DFT results

With r2SCAN+rVV10, we obtain for a C atom (in C11H24N3Zr; bonded to 3 H and N; C-N 1.47 Å; one of 4 alike) of reacted ZrCp(NMe2)3 (turned into C11H24N3Zr (with H from the slab, on O)) on amorphous SiO2 with 4.1 OH per nm² (coverage 0.69 per nm²) (remark: one small patch, and a learned potential made the glass; the surface is metastable, as it has a lower form; other products may be lower) a minimum C–H bond length of 1.09 Å, a longest C–H bond of 1.10 Å and a height along the surface normal, measured from the adsorbate-free slab's topmost heavy atom of -0.8 Å.